DFT results

[transition-state theory on r2SCAN+rVV10] hydroxyl-covered (-111) face of monoclinic-phase HfO2 with 2.3 singly coordinated and 2.3 bridging OH species per nm², MoCl5 adsorbed, supercell area of 1.31 nm² (remark: not checked against measurements; includes a rearrangement of the surface): Arrhenius parameter Ea of molecular desorption at 250 °C = 3.10 eV, log10 A (s⁻¹), molecular desorption, 250 °C = 17.4, log10[k_des,mol (s⁻¹)] at 150 °C = -19.5, log10[k_des,mol (s⁻¹)] at 250 °C = -12.4, log10[k_des,mol (s⁻¹)] at 350 °C = -7.6, log10[k_des,mol (s⁻¹)] at 450 °C = -4.2
[transition-state theory on HSE06-D3(BJ)//r2SCAN+rVV10] amorphous SiO2 with 4.1 OH per nm², bis(1-dimethylamino-2-propoxo)copper adsorbed, 1.45 nm² cell (remark: not checked against measurements; one patch of a glass that a learned potential made; the slab has a lower form): Arrhenius parameter Ea of molecular desorption at 250 °C = 2.09 eV, log10[k_des,mol (s⁻¹)] at 150 °C = -4.8, log10[k_des,mol (s⁻¹)] at 250 °C = -0.1, log10[k_des,mol (s⁻¹)] at 350 °C = 3.2, log10[k_des,mol (s⁻¹)] at 450 °C = 5.5
[transition-state theory on r2SCAN+rVV10] bare ruthenium(0001), bis(ethylcyclopentadienyl)ruthenium adsorbed on a full inhibitor layer of p-toluidine (bound by toluidine → C7H8N* + ½ H2; 1.9 per nm²), supercell area of 1.57 nm² (remark: not checked against measurements; with estimated vibrations): Arrhenius parameter Ea of molecular desorption at 250 °C = 0.77 eV, log10 A (s⁻¹), molecular desorption, 250 °C = 18.2, log10[k_des,mol (s⁻¹)] at 150 °C = 9.1, log10[k_des,mol (s⁻¹)] at 250 °C = 10.8, log10[k_des,mol (s⁻¹)] at 350 °C = 12.0
[transition-state theory on rev-vdW-DF2//r2SCAN+rVV10] W(110), with half a layer of O in threefold hollows (2×1), MoO2Cl2 adsorbed on a full inhibitor layer of aniline (bound by aniline → C6H6N* + ½ H2; 3.5 per nm²), less one molecule per cell,, 1.70 nm² cell (remark: not checked against measurements; with estimated vibrations): Arrhenius parameter Ea of molecular desorption at 400 °C = 2.06 eV, log10[k_des,mol (s⁻¹)] at 250 °C = -1.6, log10[k_des,mol (s⁻¹)] at 400 °C = 2.8, log10[k_des,mol (s⁻¹)] at 550 °C = 5.6